First-principles data

Formula, Space group, Case, Functional, Average distance from each atom to its closest neighbor [angstrom], z_max − z_min of the slab's atomic positions [angstrom], Shortest interatomic distance [angstrom]
La₃PSe₂, #12, "(010) surface, film 6.4 angstroms in thickness", DFT-r2SCAN, 2.965, 4.356, 2.921
ScPtIn₂, #139, "(100) surface, film 4.5 angstroms in thickness", DFT-r2SCAN, 2.791, 2.958, 2.601